DFT results

an O dangling bond (backed by two Al) near the interface of amorphous Al₂O₃ on monolayer MoS₂ (1.2 angstroms inside the Al₂O₃ (amorphous) from interface 1) was studied in HSE06+D3(BJ) (remark: one site in one model; shallow levels aren't counted; the defect moves or rebonds away from this site; includes a wider rearrangement of the stack; its depth differs with its charge), where its stable charge with the Fermi level at the VBM of monolayer MoS2 equals 1 e and its stable charge with the Fermi level at the CBM of monolayer MoS2 equals -1 e.